At the DFT (PBEsol) level, random substitution of nickel by silicon in NiSi (nickel silicide) in Pnma, orthorhombic (3.1 per 100 lattice sites, or 6% of the Ni sites) (remark: a cell changed shape, which a film might not allow) shows an electronic density of states at the Fermi energy, N(EF) of 0.33 states/(eV atom).

According to r2SCAN meta-GGA, a suspended (0001)-oriented film, 1.11 nm in thickness, of MoP (molybdenum phosphide) in P-6m2, hexagonal (7 atomic layers, both faces Mo-terminated, with 5.5 O atoms/nm² adsorbed in an ordered layer on the top face) has a density of states at the Fermi energy per conductor atom of 0.722 states/(eV atom).

According to RPBE on rescaled r2SCAN geometries, a free-standing [111] nanowire (d = 0.95 nm) of Al in Fm-3m, cubic (31 atoms per repeat) has an electronic density of states at the Fermi energy, N(EF) of 0.854 states/(eV atom).

According to PBEsol on rescaled r2SCAN geometries, a free-standing 1.78 nm thick (110) film of Mo in Im-3m (8 atomic layers, with 7.1 F atoms/nm² adsorbed in an ordered layer on the top face) has a density of states at the Fermi energy per conductor atom of 0.699 states/(eV atom).

According to LDA on PBEsol geometries, anti-site disordering in AuAl intermetallic in P21/m, monoclinic (long-range order parameter 0.00, where 1 is ordered and 0 random) (remark: the perfect host distorts too; the lattice partly rebuilt itself on relaxing; a cell changed shape, which a film might not allow; not fully relaxed) has an electronic density of states at the Fermi energy, N(EF) of 0.29 states/(eV atom) and an E − E_perfect per atom of 0.156 eV/atom.

According to RPBE on rescaled r2SCAN geometries, a suspended (111)-oriented film, 3.07 nm in thickness, of Al3Sc intermetallic in Pm-3m, cubic (13 atomic layers, with 3.5 N atoms/nm² adsorbed in an ordered layer on the top face) has a density of states at the Fermi energy per conductor atom of 0.335 states/(eV atom).

At the r2SCAN meta-GGA level, a suspended (111)-oriented film, 0.44 nm in thickness, of Ir in Fm-3m, cubic (2 atomic layers) shows an electronic density of states at the Fermi energy, N(EF) of 1.39 states/(eV atom).

At the PBEsol on rescaled r2SCAN geometries level, a suspended (111)-oriented film, 0.23 nm in thickness, of TiAl intermetallic in P4/mmm, tetragonal (indices of the four-atom cell, 1 atomic layer) shows an electronic density of states at the Fermi energy, N(EF) of 1.36 states/(eV atom).

According to r2SCAN meta-GGA, a suspended (111)-oriented film, 1.12 nm in thickness, of RuAl intermetallic in Pm-3m, cubic (13 atomic layers, both faces Al-terminated) has an electronic density of states at the Fermi energy, N(EF) of 0.979 states/(eV atom).

According to r2SCAN on PBEsol geometries, randomly located nitrogen interstitial defects (N_i) in Ru in P63/mmc, hexagonal (6.2 per 100 lattice sites) has an electronic density of states at the Fermi energy, N(EF) of 0.78 states/(eV atom).

According to r2SCAN on PBEsol geometries, antisite disorder in Al3Ni in Pnma (long-range order parameter 0.00, where 1 is ordered and 0 random) (remark: the lattice partly rebuilt itself on relaxing; a cell changed shape, which a film might not allow) has an electronic density of states at the Fermi energy, N(EF) of 0.32 states/(eV atom) and an E − E_perfect per atom of 0.163 eV/atom.

At the PBEsol on rescaled r2SCAN geometries level, a suspended (010)-oriented film, 1.24 nm in thickness, of TiSi2 (titanium silicide) in Fddd, orthorhombic (with a the shortest axis and c the longest, 18 atomic layers, both faces Si-terminated and cut 0.72 Å above the next Ti layer) shows an electronic density of states at the Fermi energy, N(EF) of 0.482 states/(eV atom).

At the r2SCAN on PBEsol geometries level, random substitution of cobalt by silicon in Co in P63/mmc, hexagonal (3.1 per 100 lattice sites, begun with parallel moments) (remark: this functional tends to overestimate metals' moments) shows an electronic density of states at the Fermi energy, N(EF) of 0.75 states/(eV atom).

At the DFT (PBEsol) level, random substitution of nitrogen by chlorine in HfN (hafnium nitride) in Fm-3m, cubic (12.0 per 100 lattice sites, or 24% of the N sites) (remark: the lattice partly rebuilt itself on relaxing; a cell changed shape, which a film might not allow; not fully relaxed) shows an electronic density of states at the Fermi energy, N(EF) of 0.37 states/(eV atom).

At the RPBE on rescaled r2SCAN geometries level, a suspended (100)-oriented film, 1.75 nm in thickness, of W in Im-3m, cubic (11 atomic layers) shows an electronic density of states at the Fermi energy, N(EF) of 0.711 states/(eV atom).

At the DFT (PBEsol) level, anti-site disordering in RhAl intermetallic in Pm-3m, cubic (long-range order parameter 0.91, where 1 is ordered and 0 random) shows an electronic density of states at the Fermi energy, N(EF) of 0.35 states/(eV atom) and an E − E_perfect per atom of 0.117 eV/atom.

According to DFT (PBEsol), a-IrSi (melt-quenched) (remark: a learned potential made the glass) has a Fermi-level density of states of 0.28 states/(eV atom) and an energy above the Pnma crystal of 0.257 eV/atom.

According to RPBE on rescaled r2SCAN geometries, a free-standing 0.41 nm thick (111) film of NiAl in Pm-3m (5 atomic layers, both faces Al-terminated) has an electronic density of states at the Fermi energy, N(EF) of 0.356 states/(eV atom).

According to LDA on PBEsol geometries, amorphous PtAl (melt-quenched) (remark: a learned potential made the glass) has a Fermi-level density of states of 0.30 states/(eV atom) and an energy above the P213 crystal of 0.222 eV/atom.

At the LDA on PBEsol geometries level, vacancies created by randomly removing Ti atoms in TiSi (titanium silicide) in Pnma, orthorhombic (6.2 per 100 lattice sites, or 12% of the Ti sites) shows an electronic density of states at the Fermi energy, N(EF) of 0.55 states/(eV atom).

At the r2SCAN on PBEsol geometries level, anti-site disordering in CoSi (cobalt silicide) in P213, cubic (long-range order parameter 0.50, where 1 is ordered and 0 random, begun with parallel moments) (remark: the lattice partly rebuilt itself on relaxing; a cell changed shape, which a film might not allow; not fully relaxed; this functional tends to overestimate metals' moments) shows an electronic density of states at the Fermi energy, N(EF) of 0.40 states/(eV atom) and an E − E_perfect per atom of 0.310 eV/atom.

According to RPBE on rescaled r2SCAN geometries, a free-standing [100] nanowire (d = 1.06 nm) of Nb in Im-3m, cubic (16 atoms per repeat) (remark: run without spin, though it may be magnetic) has an electronic density of states at the Fermi energy, N(EF) of 1.36 states/(eV atom).

At the r2SCAN meta-GGA level, a suspended (0001)-oriented film, 0.66 nm in thickness, of NbSi2 (niobium silicide) in P6222, hexagonal (3 atomic layers) shows an electronic density of states at the Fermi energy, N(EF) of 0.704 states/(eV atom).

At the RPBE on rescaled PBEsol geometries level, a suspended (100)-oriented film, 1.76 nm in thickness, of Pt in Fm-3m, cubic (9 atomic layers) shows an electronic density of states at the Fermi energy, N(EF) of 2.41 states/(eV atom).

According to DFT (PBEsol), vacancies created by randomly removing Co atoms in CoSi2 (cobalt silicide) in Fm-3m, cubic (2.9 per 100 lattice sites, or 9% of the Co sites) has an electronic density of states at the Fermi energy, N(EF) of 0.31 states/(eV atom).

At the DFT (PBEsol) level, randomly placed Si vacancies in Ti5Si3 in P63/mcm (6.2 per 100 lattice sites, or 17% of the Si sites) (remark: run without spin, though such a defect may be magnetic) shows an electronic density of states at the Fermi energy, N(EF) of 0.86 states/(eV atom).

At the r2SCAN on PBEsol geometries level, random substitution of ruthenium by silicon in Ru2Si (ruthenium silicide) in Pnma, orthorhombic (6.2 per 100 lattice sites, or 9% of the Ru sites) shows an electronic density of states at the Fermi energy, N(EF) of 0.60 states/(eV atom).

According to r2SCAN on PBEsol geometries, vacancies created by randomly removing Ti atoms in TiN (titanium nitride) in Fm-3m, cubic (12.0 per 100 lattice sites, or 24% of the Ti sites) has an electronic density of states at the Fermi energy, N(EF) of 0.10 states/(eV atom).

At the LDA on PBEsol geometries level, randomly located hydrogen interstitial defects (H_i) in Ti in P63/mmc, hexagonal (6.2 per 100 lattice sites) shows an electronic density of states at the Fermi energy, N(EF) of 1.2 states/(eV atom).

At the r2SCAN meta-GGA level, a suspended (110)-oriented film, 0.64 nm in thickness, of IrAl intermetallic in Pm-3m, cubic (3 atomic layers, with 7.9 O atoms/nm² adsorbed in an ordered layer on the top face) shows a density of states at the Fermi energy per conductor atom of 0.421 states/(eV atom).

At the LDA on PBEsol geometries level, vacancies created by randomly removing Si atoms in Zr2Si (zirconium silicide) in I4/mcm, tetragonal (6.2 per 100 lattice sites, or 19% of the Si sites) shows an electronic density of states at the Fermi energy, N(EF) of 0.62 states/(eV atom).

At the DFT (PBEsol) level, anti-site disordering in PdSi (palladium silicide) in Pnma, orthorhombic (long-range order parameter 0.75, where 1 is ordered and 0 random) (remark: a cell changed shape, which a film might not allow) shows an electronic density of states at the Fermi energy, N(EF) of 0.30 states/(eV atom) and an E − E_perfect per atom of 0.148 eV/atom.